Computed values

With hybrid DFT (HSE06), we obtain for Bi2TiO5 (#36) a theoretical largest gap near EF of 3.870 eV and a theoretical occupied-unoccupied gap of 3.870 eV.
With hybrid DFT (HSE06), we obtain for ScPt2Ge (#63) a B0 of 174 GPa.
With hybrid DFT (HSE06), we obtain for the (100) surface of ScPt2Si2 (#129) (11.6 Å film) a theoretical VBM–CBM gap of 0.00 eV.
With DFT-PBEsol, we obtain for Co replacing Fe in Zr3Fe (#123) (1 in 8) a lattice parameter along the a axis of 3.192 Å, a unit cell dimension c of 7.332 Å, an average distance from the dopant site to its 8 nearest neighbors of 2.735 Å and an atomic volume change ΔΩ/Ω0 of 0.117 %.
Calculations on Nb replacing Ta (next to 12 Cr, 3 Hf and 1 Ta) in HfTa2Cr8Al (#156) (1 in 6) with r2SCAN+SOC yield an electronic density of states near the Fermi level (within about 0.4 eV) of 0.722 states/eV per atom.
With HSEsol, we obtain for SiGeS4 (#4) a CBM effective mass of 0.91 m_0.
With r2SCAN+SOC, we obtain for the (0001) surface of TaRh3 (#194) (6.6 Å film) a surface energy of 2.53 J m-2.
Calculations on a freestanding sheet of MoReS3Te (#6) (1 layer) with DFT (r2SCAN) yield a theoretical VBM–CBM gap of 0.00 eV.
With r2SCAN+D3(BJ), we obtain for Ta6Te3S (Amm2) a cell volume per atom of 21.4 Å^3/atom.
With PET-MAD-S 1.6 (machine-learned potential), we obtain for Ti3MoPt (Cmcm) a cell volume per atom of 15.8 Å^3/atom.
With DFT (r2SCAN), we obtain for Sr3GaO (#221) an electronic density of states near the Fermi level (within about 0.4 eV) of 0.663 states/eV per atom, a Voigt–Reuss–Hill shear modulus of 22.86 GPa, a VRH Young's modulus of 58.42 GPa, an elastic stiffness constant C11 of 60.94 GPa, an elastic stiffness constant C12 of 35.26 GPa and an elastic stiffness constant C44 of 33.62 GPa.
With TM, we obtain for Sn replacing In in Mg4Pt2InAl (#187) (1 in 4) (remark: doubtful) an electronic density of states near the Fermi level (within about 0.4 eV) of 0.267 states/eV per atom.
Calculations on the (001) surface of MgAu8Al2 (#12) (12.4 Å film) with DFT-PBEsol yield an electronic density of states near the Fermi level (within about 0.2 eV) of 0.271 states/eV per atom.
Calculations on YNiP2 (I-4m2) with DFT-PBEsol yield a Debye temperature ΘD from the average sound velocity of 524.0 K.
With hybrid DFT (HSE06), we obtain for Ag substituting for Fe in L12 Fe3Ga (Pm-3m) (1 in 24) (remark: doubtful: the cells may differ in a second way, such as a distortion that only some of them made, so their differences needn't come from the stated change) an electronic density of states near the Fermi level (within about 0.4 eV) of 0.388 states/eV per atom, a spin polarization near EF of -27.50 %, a total magnetic moment per cell of 65.47 Bohr magnetons and a largest on-site spin moment of 3.111 Bohr magnetons.
Calculations on a (001)-oriented film of EuCrO3 (about 8 Å thick, with S for the outermost O) with hybrid DFT (HSE06) yield a magnetic moment of 1.80 μB per atom.
With HSEsol, we obtain for the (10-10) surface of Zr3N (#167) (8.1 Å film) a vacuum work function of 3.07 eV.
Calculations on neutral Ti on the Ir site in Ti2CrIr (#123) (32-atom cell) with DFT (r2SCAN) (remark: doubtful: the average over energy may be far from the value at the Fermi level itself, and can even change the other way) yield an electronic density of states near the Fermi level (within about 0.4 eV) of 0.948 states/eV per atom.
Calculations on HfZr7N8 (#187) with MACE-MPA-0 (machine-learned potential) yield a formation energy per atom of -1.71 eV per atom.
Calculations on Zr4PdPt3In8 (#139) with DFT-PBEsol yield a formation energy per atom of -0.44 eV per atom.
With SOGGA, we obtain for the (100) surface of CaRuRhC2 (#119) (3.7 Å film) (remark: doubtful) a vacuum work function of 4.72 eV.
Calculations on neutral Sb on the Y site (next to 3 As and 3 Te) in Y8SbAs3Te4 (#166) (32-atom cell) with DFT (r2SCAN) yield an electronic density of states near the Fermi level (within about 0.4 eV) of 0.356 states/eV per atom.
With hybrid DFT (HSE06), we obtain for Ta replacing Hf in HfTiGe (#157) (1 in 9) (remark: doubtful: it includes the strain energy of another functional's geometry) a ΔE_sub of 0.43 eV.
Calculations on vanadium replacing Ti in SrTiIr (#129) (1 in 8) with PET-OMat-S (machine-learned potential) yield a ΔE_sub of 0.91 eV.